{"compound": "TaInBa2O6", "space_group": "Fm-3m", "method": "r2SCAN", "self-trapped hole level depth [eV]": 1.43, "EST(h⁺) [eV]": 0.396}
{"compound": "ordered Mg0.75Hg0.25S", "space_group": "P-43m", "method": "r²SCAN+rVV10", "self-trapped hole level depth [eV]": 1.07, "EST(h⁺) [eV]": 0.17}
{"compound": "C5N4", "space_group": "R3c", "method": "r²SCAN+rVV10", "self-trapped hole level depth [eV]": 3.41, "EST(h⁺) [eV]": 1.238}
{"compound": "NdKO2", "space_group": "R-3m", "method": "r2SCAN", "self-trapped hole level depth [eV]": 1.98, "EST(h⁺) [eV]": 0.549}
{"compound": "W2Ba3O9", "space_group": "R-3c", "method": "r2SCAN", "self-trapped hole level depth [eV]": 2.22, "EST(h⁺) [eV]": 0.82, "O-centered hole polaron level depth [eV]": 2.22}
{"compound": "ordered Sn0.25Ge0.75O2", "space_group": "Immm", "method": "r2SCAN", "self-trapped hole level depth [eV]": 1.23, "EST(h⁺) [eV]": 0.21, "O-centered hole polaron level depth [eV]": 1.23}
{"compound": "CaAlO4B", "space_group": "Ccc2", "method": "r2SCAN", "self-trapped hole level depth [eV]": 2.63, "EST(h⁺) [eV]": 1.174}
{"compound": "Ba2OSe", "space_group": "P4/nmm", "method": "r²SCAN+rVV10", "self-trapped hole level depth [eV]": 0.59, "EST(h⁺) [eV]": 0.21}